DFT results

Task: estimate the LAK on r2SCAN geometries result for a Zn atom (neighbours O at 1.91, 1.93 and 1.93 Å; nearest metal Zn at 2.95 Å; 1.92 Å from the defect) at an O vacancy (charge +1; the missing O was bonded to 4 Zn; nearest metals Zn at 1.7 Å, Zn at 1.9 Å, Zn at 2.1 Å, Zn at 2.5 Å and Zn at 3.4 Å) in amorphous Ga-Zn mixed oxide with a molar Ga-to-Zn ratio of 1:5 (remark: not checked against measurements; a learned potential made the glass; the isotropic part lacks core polarization; this form is never the stable one in HSE06).
Answer: isotropic ⁶⁷Zn hyperfine coupling 15.4 MHz, principal ⁶⁷Zn hyperfine value (smallest in size) 10.6 MHz, principal ⁶⁷Zn hyperfine value (middle in size) 10.9 MHz and principal ⁶⁷Zn hyperfine value (largest in size) 24.8 MHz

Task: estimate the transition-state theory on r2SCAN+rVV10 result for MoCl5 adsorbed on a full inhibitor layer of butylamine (bound by BuNH2 → C4H11N*; 1.7 per nm²) on amorphous Si3N4 with 4.3 NH2 and 4.3 NH per nm² (1.16 nm² cell, gas at 10 Pa) (remark: not checked against measurements; one patch of a glass that a learned potential made; the slab has a lower form; with estimated vibrations).
Answer: log10 of the equilibrium fractional coverage by the intact molecule, ignoring reactions (400 °C) 0.0

Task: estimate the HSE06 + Boltzmann transport with a constant mean free path result for AuTe2I (space group Pmma) (r2SCAN structure, axes b < c < a) (remark: the same calculation in r2SCAN missed its lab check; without dispersion, so weakly bound layers or chains may lie too far apart; its Fermi surface is small, so slight doping could change this greatly; so anisotropic that a polycrystal's value can lie far from the mean).
Answer: apparent carrier density from the size of the mean Hall coefficient at 295 K 0.0235 ×10²² cm⁻³ and Hall mobility at 295 K per nm of mean free path 6.23 cm²/(V s)

Task: estimate the DFT-r2SCAN result for N occupying the oxygen site in amorphous 3:1:1 In-Ga-Zn oxide (on a threefold-coordinated O site with Ga (1.85, 1.95 Å) and In (2.16 Å) neighbors in the pristine host) (remark: a learned potential made the glass; not checked against measurements, and a related check on crystals missed; a single hole may be bound too weakly; one site in one model).
Answer: transition level below conduction band (+1/0) -0.05 eV and transition level above valence band (+1/0) 1.00 eV

Task: estimate the ωB97X-D3(BJ) result for the gas-phase oxidative addition Ir(C2H4)(acac) + HCl → IrH(C2H4)(acac)Cl (acac: acetylacetonate).
Answer: Cl-H distance (broken bond, in the product) 2.88 Å, Cl-H Mayer bond order (broken bond, in the product) 0.00, Ir-Cl distance (new bond in the product) 2.29 Å, Ir-Cl Mayer bond order (new bond in the product) 0.87, Ir-H distance (new bond in the product) 1.52 Å and Ir-H Mayer bond order (new bond in the product) 0.96

Task: estimate the DFT-r2SCAN result for HfO2 (space group P21/c) (baddeleyite structure, axes a < b < c, β = 100°, in tension along [101], other stresses relaxed).
Answer: volume change (at 1% tensile strain) 0.5 %, volume change (at 2.5% tensile strain) 1.2 %, volume change (at 3.8% tensile strain) 1.7 %, volume change (at 4.4% tensile strain) 1.9 %, volume change (at 5% tensile strain) 2.1 % and volume change (at 5.6% tensile strain) 2.3 %

Q: What does rev-vdW-DF2 give for the reaction CHOH* → CH* + OH* on Al-terminated θ-CuAl2(001) (remark: this method missed its lab check)?
A: The activation barrier from the adsorbed reactant is 0.34 eV.

Q: What does LAK with a full core hole on r2SCAN geometries give for an O atom (neighbours Ga at 1.85 Å (which has 4 O), Ga at 1.86 Å (4 O), In at 2.20 Å (6 O)) in a-InGaZnO (In:Ga:Zn = 5:1:3) (no defects, quench #2, broadening = 1 eV, energy calibrated to expt. ZnO peak) (remark: not checked against measurements; a learned potential made the glass)?
A: The peak cross-section of the O K-edge absorption (1st of 2 peaks) is 1.03 Mb and the peak cross-section of the O K-edge absorption (2nd of 2 peaks) is 0.34 Mb.

Q: What does TASK give for O vacancy close to the GaN(0001)/Al<sub>2</sub>O<sub>3</sub> interface (Al<sub>2</sub>O<sub>3</sub>/GaN interface #1 (Ga-polar, (0001)), 0.8 Å on the amorphous Al<sub>2</sub>O<sub>3</sub> side) (remark: one site in one model; shallow levels aren't counted; a lower structure may be missing)?
A: The stable charge with the Fermi level at the VBM of GaN is 2 e and the stable charge with the Fermi level at the CBM of GaN is 0.00 e.

Task: estimate the CCSD(T)//PBE0-D3(BJ) result for the gas-phase reaction Si(NEtMe)(OMe)3 → Si(NEtMe)(OMe)2 + OMe (remark: not checked against measurements).
Answer: bond dissociation enthalpy at 298 K 517.9 kJ/mol

Task: estimate the DFT-HSE06 result for a nearest-neighbor Zn<sub>Si</sub>–Zn<sub>Si</sub> pair in diamond cubic Si (space group Fd-3m) (charge -1, spin 1/2, about C2h symmetry, nucleus: Si with 4 Si at 2.33 to 2.36 Å, 2.33 Å from the atom with the most spin, mean of 4 alike) (remark: probably depends on the cell's size).
Answer: net spin on the atom (in its Voronoi cell) 0.004 electrons, net p spin on the atom (in its PAW sphere) 0.001 electrons and net d spin on the atom (in its PAW sphere) 0.001 electrons

Q: What does DFT-r2SCAN give for the Sn<sub>Si</sub> defect in α-quartz SiO<sub>2</sub> (space group P3<sub>2</sub>21)?
A: The distance from the Sn atom to its nearest neighbour, O (charge -2) is 2.08 Å and the displacement of the Sn atom from the lattice site (charge -2) is 0.60 Å.

Task: estimate the transition-state theory on optB88-vdW//r2SCAN+rVV10 result for the reaction O-H* + Hf(NMe2)4 → O-Hf(NMe2)3* + HNMe2 (Hf(NMe2)4 = tetrakis(dimethylamido)hafnium) at a full inhibitor layer of 3-hexyne (bound by hexyne + H* → C6H11*; 2.7 per nm²), less one molecule per cell, on amorphous TiO2 with 4.1 OH per nm² (1.46 nm² cell, gas at 10 Pa) (remark: not checked against measurements; from a constrained structure, not a true saddle; one patch of a glass that a learned potential made; the separated products may be too high; the top may be a constrained point on the way into the layer; with estimated vibrations).
Answer: log10 of the net rate per site in s⁻¹, ignoring competing reactions (150 °C) 3.3, log10 of the net rate per site in s⁻¹, ignoring competing reactions (250 °C) 2.1 and log10 of the net rate per site in s⁻¹, ignoring competing reactions (350 °C) 1.3

Q: What does r2SCAN+rVV10 give for wurtzite AlN with Ca on 4.17% of the cation sites and Hf on 4.17% of the cation sites (stress-free, one quasi-random Al44Ca2Hf2N48 cell, single domain) (remark: this method missed its lab check)?
A: The piezoelectric constant d33 is 7.3 pm/V, the piezoelectric constant d31 is -2.9 pm/V, the piezoelectric constant d15 is -2.9 pm/V and the piezoelectric constant d33,f of a clamped film (along c) is 5.26 pm/V.

Q: What does RPBE//rev-vdW-DF2 give for the reaction Mo(CH3)I3* + H* → MoI3* + CH4* on Mo(110) (remark: the path may rise further; only an estimate, as no saddle converged)?
A: The activation barrier from the separately adsorbed reactants is 0.77 eV.

Task: estimate the PBE0-D3(BJ)//ωB97X-D3(BJ) result for the gas-phase dissociative electron attachment e⁻ + NbOBr2 → NbOBr⁻ + Br (remark: not checked against measurements).
Answer: thermochemical threshold energy at 0 K 2.40 eV

Task: estimate the DFT (LDA) result for 4L-WS<sub>2</sub> in the AbA/CaC/BcB/CbC configuration (anion positions in capital letters, lowest atomic plane first) (remark: not checked against measurements).
Answer: lattice constant (fixed at the lone layer's) 3.131 Å, electrostatic potential step (vacuum above minus below) 158.8 mV and out-of-plane 2D polarization (positive upward) 1.406 pC/m

Task: estimate the DFT (LDA) result for wurtzite-type GaN with erbium substituted on 25% of the cation sites (unstressed, one Ga<sub>36</sub>Er<sub>12</sub>N<sub>48</sub> SQS, uniform polarity inversion across the flat-layer hexagonal state) (remark: not checked against measurements).
Answer: switching barrier 293.1 meV per formula unit, energy of the reversed state relative to the start, with the dopants left in place 8.0 meV per formula unit and spontaneous polarization (half the charge switched along c) 117.1 μC/cm²

Task: estimate the DFT-r2SCAN result for polar orthorhombic HfO<sub>2</sub> (space group Pca2_1) with 12.5% of the cations replaced by Nb and 6.25% of the anions replaced by N (fully relaxed, one Hf<sub>28</sub>Nb<sub>4</sub>O<sub>60</sub>N<sub>4</sub> SQS, uniform shift-across (SA) switching path through Pbcm, O passing through the cation planes) (remark: not checked against measurements).
Answer: switching barrier 160.9 meV per formula unit, energy of the reversed state relative to the start, with the dopants left in place 12.3 meV per formula unit and spontaneous polarization (half the charge switched along c) 68.9 μC/cm²

Q: What does PBE0-D3(BJ)/SMD//B3LYP-D4 with no outer waters give for the aqueous conversion of [FeF4(H2O)2]⁻ (octahedral, sextet) to [FeF4(H2O)]⁻ (trigonal bipyramidal, sextet) (balanced with H2O(l)) (remark: not checked against measurements)?
A: The standard Gibbs energy change at 25 °C is -4.5 kJ/mol.

Q: What does HSE06 on r2SCAN geometries give for an O atom (bonded to 2 In, 1 Ga and 1 Zn; to 1 In, 1 Ga and 1 Zn without the defect; 3.81 Å from the defect) at an O vacancy (charge 0; the missing O was bonded to 1 In, 1 Ga and 2 Zn; nearest metals In at 1.6 Å, Zn at 1.8 Å, Ga at 2.3 Å, Zn at 2.8 Å and Ga at 3.4 Å) in InGaZnO<sub>4</sub> (amorphous, quench rate = 270 K/ps) (remark: such values missed their lab check; a learned potential made the glass)?
A: The quadrupole coupling C_Q of ¹⁷O is -3.38 MHz.

Task: estimate the DFT-PBEsol result for hexagonal Ru (space group P6<sub>3</sub>/mmc) (strained along the (0001) plane normal, no lateral cell relaxation).
Answer: true tensile stress (at 1.2% tensile strain) 8.04 GPa, true tensile stress (at 3% tensile strain) 18.7 GPa and true tensile stress (at 6% tensile strain) 33.3 GPa

Task: estimate the DFT-PBEsol result for pseudomorphic Nb on Pd(100) (remark: the same calculation in r2SCAN+rVV10 missed its lab check on wetting).
Answer: energy per atom to add monolayer 1 from the unstrained bulk metal (negative if it wets) 0.03 eV, energy per atom to add monolayer 2 from the unstrained bulk metal -0.33 eV, energy per atom to add monolayer 3 from the unstrained bulk metal 0.30 eV, change in surface energy from the first monolayer, against the bulk metal 0.07 J/m² and energy per atom to bury the first monolayer under the substrate's top layer -1.26 eV

Q: What does HISS give for a •Si≡Si_3 centre near the interface of Si(001)/SiO<sub>2</sub>/Hf<sub>0.5</sub>Zr<sub>0.5</sub>O<sub>2</sub> (bottom interface Si(001)/SiO<sub>2</sub>, no. 4, 0.7 Å on the Si side) (remark: one site in one model; the same calculation in HSE06 failed its lab check)?
A: The transition level above valence band of Si (+1/0) is 0.00 eV and the transition level above valence band of Si (0/-1) is 1.11 eV.

Task: estimate the r2SCAN+rVV10 result for the Ti<sub>i</sub> defect in alpha-Sb<sub>2</sub>Te<sub>3</sub>.
Answer: Bader charge of the Ti atom (defect charge +3) 1.41 e

Q: What does ωB97M-V//PBE0-D3(BJ) give for gaseous Cu(hfac) (hfac: hexafluoroacetylacetonato)?
A: The ground-state spin multiplicity is 1.

Q: What does ωB97M-V//ωB97X-D3(BJ) give for the gas-phase dissociation InCl2(SMe)⁻ → InCl(SMe) + Cl⁻ (remark: not checked against measurements)?
A: The dissociation energy at 0 K is 2.20 eV.

Task: estimate the rev-vdW-DF2 result for the reaction TaI2* + H* → TaI* + HI* on N-terminated ε-TaN(10-11) (remark: this method puts whole depositions too far uphill).
Answer: reaction energy (each species adsorbed separately) 2.38 eV

Q: What does DFT-PBEsol give for zinc blende Al0.67Sc0.33N with P on 8.33% of the anion sites (fully relaxed, single Al<sub>32</sub>Sc<sub>16</sub>P<sub>4</sub>N<sub>44</sub> SQS) (remark: not checked against measurements)?
A: The energy relative to the wurtzite phase is 100.4 meV per formula unit.

Task: estimate the ωB97M-V//PBE0-D3(BJ) result for the gas-phase reaction Ti(NEt2)4 + H2S → Ti(NEt2)3(SH) + HNEt2 (remark: not checked against measurements; the barrier from the reactants' complex may be much higher).
Answer: activation enthalpy at 298 K (one step, from separated reactants) 5.9 kJ/mol, Gibbs energy of activation at 298 K and 1 bar (one step, from separated reactants) 57 kJ/mol, Gibbs energy of activation at 500 K and 1 bar (one step, from separated reactants) 91 kJ/mol and Gibbs energy of activation at 700 K and 1 bar (one step, from separated reactants) 124 kJ/mol

Q: What does HSE06 on r2SCAN geometries give for an H atom (of a hydroxyl; nearest O at 0.966 and 2.40 Å; its O has Ga at 1.89 Å (which has 4 O), In at 2.22 Å (6 O)) at interstitial H (charge +1; as a hydroxyl; nearest metals Ga at 2.5 Å, In at 2.7 Å, In at 3.0 Å, In at 3.3 Å and Zn at 3.5 Å) in a-InGaZnO (In:Ga:Zn = 2:1:1) (remark: such values missed their lab check, which had only other elements; a learned potential made the glass)?
A: The quadrupole coupling C_Q of ²H is 0.300 MHz and the field-gradient asymmetry η is 0.04.

Q: What does DFT-r2SCAN give for the Si-terminated fluorite CoSi2(111) / B20 CoSi(001) junction (stacking from bottom to top, 5:3 coincidence cell, strain ≤ 2.5%, close-packed rows rotated by 7° from one crystal to the next) (remark: an idealized interface)?
A: The net Bader charge per area of the lower CoSi2 is 0.8 e/nm² and the net Bader charge per area of the upper CoSi is -0.8 e/nm².